rev-vdW-DF2 run on CH2CHC(O)CHCCHC on Ru(0001) finished: net QTAIM charge on the adsorbate = -1.48 e, adsorption-induced work function change at a coverage of one adsorbate per 1.02 nm² = -0.62 eV, highest adsorbate normal-mode frequency (harmonic approximation) = 3055 cm^-1
r²SCAN+rVV10 run on MeNH2 adsorbed on α-cristobalite SiO2(101) with 4.9 single silanols per nm², coverage 0.61 per nm², intact finished: net atoms-in-molecules (Bader) charge on the adsorbate = 0.11 e, adsorption-induced vacuum level shift = -0.39 eV